Calculated properties

formula  symmetry  case  theory  remark  result
RuSi  Pm-3m  randomly placed C atoms on Ru sites, 6.1 per 100 lattice sites, or 12% of the Ru sites, atoms at rest, averaged over directions  r2SCAN + Kubo-Greenwood on PBEsol geometries  the lattice partly rebuilt itself on relaxing  residual resistivity ρ0 153 uOhm cm; ρ_res/c (c = defect concentration) 25 μΩ cm per % of sites
product complex of the gas-phase protolysis TaCp(CO)4 + PH3 → Ta(PH2)(CO)4 + CpH  -  singlet  ωB97X-D3(BJ)  -  Ta–C distance (bond broken in the reaction) 2.31 angstrom; Mayer bond order of the Ta–C bond broken in the reaction 2.17; H–P distance (bond broken in the reaction) 4.66 angstrom; Mayer bond order of the H–P bond broken in the reaction 0.00; Ta–P distance (bond formed in the reaction) 2.61 angstrom; Ta–P Mayer BO (bond made in the reaction) 0.91
hydrogen loss from adsorbed SiH₃N(CH₃)₂ (SiH₃N(CH₃)₂* → SiH₂N(CH₃)₂* + H*) on the Si-terminated C54-TiSi₂(111) slab carrying 1.7 preadsorbed C₆H₆/nm²  -  1.82 nm² cell  r2SCAN+rVV10//rev-vdW-DF2  the same calculation in rev-vdW-DF2 missed its lab check on clean surfaces' barriers  energy barrier for the surface reaction from the adsorbed initial state 0.08 eV
hafnium(IV) oxide  Pca2₁  N–Al complex (NO–AlHf), charge +3, spin 1/2, on the O site with 3 Hf at a mean 2.10 Å, about C1 symmetry, nucleus: Hf with 7 O at 2.08 to 2.28 Å, 3.01 Å from the atom with the most spin  r2SCAN on HSE06 geometries  the electron may be partly the host's own  atomic spin population (Voronoi partitioning) 0.002 electrons